Formula & Theory & Remark & Interface separation energy [J/m^2] \\
\hline
Fm-3m Ag(110) on Fddd RuAl2(001) & r2SCAN+rVV10 & this method failed a lab check: work of separation & 2.28 \\